DFT results

* a-In-Ta-O (In:Ta = 5:1) containing an H_i defect: HSE06 (relaxed in HSE06) (remark: a learned potential made the glass; probably too shallow; leaves out levels buried in the valence band) site-to-site spread (SD) of the occupied H Kohn-Sham eigenvalue, charge state -1 0.21 eV
* O-deficient site (V_O) with added H close to the a-HfO2/a-InGaZn4O7 interface, d_int = 1.8 Å (in a-InGaZn4O7, from interface #1): r2SCAN (remark: one site in one model; a lower structure may be missing; the passivant doesn't stay bonded at the defect; its depth differs with its charge; not checked against measurements) binding energy (positive if bound) relative to interstitial H 5.8 Å into the amorphous InGaZn4O7, Fermi level at the VBM of amorphous InGaZn4O7 0.27 eV, Eb(H) referenced to H interstitial 5.8 Å inside a-InGaZn4O7, bound > 0, EF = midgap of a-InGaZn4O7 0.27 eV, binding energy of H relative to interstitial H at 5.8 Å into the amorphous InGaZn4O7, positive for bound, EF at the a-InGaZn4O7 CBM 0.27 eV
* a-In-Hf-O (In:Hf = 5:1) containing an H_i defect, +1 charge state, OH with O bonded to In×3 (2.10/2.24/2.36 Å), d(H···O) = 1.52 Å to the next O: r2SCAN (remark: a learned potential made the glass; this method's wavenumbers just missed their lab check) ν_O-H (harmonic) 2695 cm-1, O–H bond distance 1.014 Å, Bader atomic charge of H 0.60 e
* 4H-silicon carbide, complex of a Mg substitutional on Si and a P substitutional on C (Mg_{Si}–P_{C}), 4H polytype, charge -1, C3v symmetry, local vibrational mode: the 2nd highest of 5, mostly of atoms other than the defect's Mg: RPBE at r²SCAN's lattice (remark: may lie within the host's longitudinal optical band) harmonic wavenumber 955 cm-1
* antimony-doped silicon cluster model Si(OH)3–SbH2 undergoing Si–Sb bond cleavage by OH⁻ (aq), explicit solvation by 3 further H2O, 1 mol dm⁻³ etchant, by an associative mechanism: r²SCAN-D4/SMD//B3LYP-D4 (remark: this method missed its lab check; the change with temperature is unreliable) lg(k/s⁻¹) per bond from Eyring theory at 80 °C and c(etchant) = 1 mol/L 4.8
* gas-phase reaction Mo(MeCp)(CO)(NO) + Si(CH3)(OSiH3)3 → Mo(Si(OSiH3)3)(MeCp)(CH3)(CO)(NO), second reactant: a molecular model of a methyl; surface modeled: a low-k organosilicate: ωB97X-D3(BJ) (remark: the path may end in a higher isomer of the product) molar reaction entropy ΔrS at T = 298 K and p = 1 bar -206.9 J/(mol K), reaction zero-point energy change ΔE_ZPE 5.8 kJ mol⁻¹
* bare Ni(111), ordered monolayer of the phosphonic acid C12H11O3P (R-PO(OH)2 → RPO3H* + ½ H2, R = biphenyl-4-yl), 3.85 molecules per nm², 2 per cell: rev-vdW-DF2 (remark: this kind of calculation missed its lab check; such tilts were far too large) average tilt of the tails away from the perpendicular to the surface 33.5 deg
* gold (Au) [Fm-3m], vacancy-mediated migration of Ni, substitutional on the Au site, paired with V_Au: PBEsol on r²SCAN geometries (remark: not checked against measurements) Em (3D) 0.93 eV, highest transition-state energy among the impurity hops, referenced to the ground-state impurity–vacancy complex 0.93 eV, binding energy of the solute–vacancy pair (positive values mean binding) 0.03 eV
* In2O3 (amorphous), O atom (bonded to 4 In; 2.82 Å from the defect) at interstitial H (charge -1; as a hydroxyl; nearest metals In at 2.5 Å, In at 2.7 Å, In at 2.8 Å, In at 2.9 Å and In at 2.9 Å): r2SCAN (remark: not checked against measurements; a learned potential made the glass; it may ionize in a larger cell; metals trap two of the electrons, and in HSE06 such forms are almost never as stable as charge +1; includes a lasting rearrangement of the glass; without the cell's charged background, about 0.2 eV higher per unit of positive charge; with the core hole its sign may differ) initial-state ΔBE(O 1s) vs. the O mean in the defect-free film 0.10 eV, defect-induced initial-state shift in the O 1s binding energy of the same atom -0.13 eV
* zinc-blende gallium phosphide, complex of a Mg substitutional on Ga and an O substitutional on P (Mg_{Ga}–O_{P}), spin-1/2 center with charge -1, near-Cs symmetry: r²SCAN on HSE06 geometries N↑ − N↓ summed over all Ga atoms 0.56 electrons, N↑ − N↓ summed over all Mg atoms 0.03 electrons, N↑ − N↓ summed over all O atoms 0.10 electrons, N↑ − N↓ summed over all P atoms 0.31 electrons
* a Si dangling bond (backed by two C and one O) near the interface of SiO2 on 3C-SiC(001), 0.8 Å into the 3C-SiC from interface 1, total charge 0, reaction: Si• + H2O → Si-OH + H: RPBE (remark: one path at one site in one model; the bonds that change differ from those named; a higher saddle may be missing; more than one step, with one saddle converged; not checked against measurements) ETS − EIS 2.56 eV
* V_O near the interface of HfO2/SiO2 on Si0.75Ge0.25(001) pseudomorphically strained to Si, 0.7 Å into the amorphous SiO2 from interface 1, the upper (001) face of Si0.75Ge0.25 against SiO2, total charge 0, reaction: Si-Si + HF → Si-F + H-Si: r²SCAN+rVV10 (remark: one path at one site in one model; not checked against measurements) ETS − EIS 1.09 eV
* regular In–O bond near the Al2O3/cation-terminated In0.5Ga0.5As(001) interface, 0.5 Å into the amorphous Al2O3 from interface 1, the upper cation-terminated (001) face of In0.5Ga0.5As against Al2O3, total charge 0, reaction: In-O + H2O → In-OH + H-O: RPBE (remark: one path at one site in one model; not checked against measurements) energy change from the isolated neutral site and gaseous H2O to the initial state 1.09 eV, transition-state energy relative to the isolated neutral site and gas-phase H2O 1.55 eV
* Ga on Si's site near the interface of SiO2 on Si(001) (model 3), 1.6 Å into the amorphous SiO2 from interface 2, at a site bonded to 4 O: HSE06 (remark: one site in one model; shallow levels aren't counted) stable charge state throughout the Si band gap -1 e
* p(2×2)-O on Ir(111) at a quarter monolayer in fcc hollows, band of the umbrella of CH3 bonded to Pt (the lower in wavenumber of 2 such; 2 modes per cell) at the reacting site after the step Pt(MeCp)Me3 → C9H15Pt* + H* (Pt(MeCp)Me3 dissociates at a C-H bond of the ring's methyl), simulation cell of 1.0 nm²: r²SCAN+rVV10 (remark: such values missed their lab check in r2SCAN+rVV10; the product may have lower forms) intensity-weighted ⟨ν̃_harm⟩ 1236 cm-1, harmonic frequency with H replaced by D 948 cm-1
* the aqueous cleavage of the Si-O bond of Si(SiH3)3-OH (a cluster model of silicon) by water, 3 further explicit waters, in pure water, associative path: B3LYP-D4/C-PCM (remark: this method missed its lab check) Gibbs free energy increase at 25 °C between the two points that define the ωB97M-V barrier 114.4 kJ mol⁻¹